Calculated properties

According to r2SCAN, BeWN₂ (beryllium tungsten nitride) (R3m, #160) has a ΔHf of -0.91 eV per atom.

According to r2SCAN, Ba₃Al₆Si₂O₁₆ (P1, #1) has a ΔHf of -3.27 eV per atom.